Relaxed structures from a DFT study of CoCp2 adsorbed on a free monolayer of MoS2, with one top S in 16 missing

They can include metastable forms and reference structures, such as a clean host or a free molecule. Learned potentials proposed many of the starting structures, and made any amorphous part.

A slab (C10CoH10Mo16S31, net moment 1 μB), relaxed in r2SCAN+rVV10 with the first atom held:
68
Lattice="12.6927 0 0 -6.3464 10.9922 0 0 0 24" pbc="T T F"
S 1.587 0.916 5.052
S 11.083 0.923 5.041
S -3.162 9.16 5.034
S 3.131 9.155 5.028
S 6.335 9.165 4.991
S 4.753 0.919 5.104
S 7.909 0.919 5.099
S -0.012 3.657 5.089
S 3.174 3.662 5.102
S 6.333 3.666 5.116
S 9.492 3.667 5.098
S -1.597 6.399 5.081
S 1.571 6.397 5.083
S 4.77 6.409 5.067
S 7.897 6.409 5.066
S -0.015 9.158 5.088
Mo -4.773 10.021 6.539
Mo 4.743 10.028 6.524
Mo -0.012 1.802 6.616
Mo 3.159 1.821 6.647
Mo 9.506 1.823 6.636
Mo -1.602 4.572 6.645
Mo 1.577 4.571 6.647
Mo -3.199 7.334 6.613
Mo -0.013 7.324 6.639
Mo 3.173 7.334 6.613
Mo 6.337 7.406 6.583
Mo -1.604 10.068 6.641
Mo 1.577 10.068 6.637
Mo 6.333 1.831 6.667
Mo 4.754 4.592 6.659
Mo 7.912 4.594 6.659
S 11.12 0.818 8.133
S 1.541 0.819 8.153
S 4.736 0.902 8.209
S 7.933 0.903 8.204
S -0.014 3.634 8.187
S 3.158 3.66 8.209
S 6.334 3.675 8.22
S 9.509 3.658 8.205
S -1.614 6.415 8.182
S 1.589 6.416 8.184
S 4.785 6.498 8.173
S 7.885 6.5 8.178
S -3.252 9.144 8.165
S 3.229 9.15 8.16
S -0.012 9.151 8.197
H 6.382 9.537 9.302
C 6.432 9.186 10.323
H -0.121 1.613 10.382
H 4.36 8.45 10.677
H 10.121 0.682 10.941
H -4.177 9.705 10.918
C 5.359 8.606 11.054
C -5.13 9.275 11.186
C -0.458 1.263 11.347
C 10.934 0.769 11.647
Co 5.999 10.316 11.964
C 5.823 8.345 12.376
C 0.341 1.152 12.522
C 7.191 8.748 12.454
H 1.386 1.41 12.596
C 10.933 0.336 13.004
H 5.234 7.94 13.185
H -4.877 8.705 13.333
C 12.231 0.578 13.55
H 3.76 10.861 13.518
H -0.136 0.328 14.547
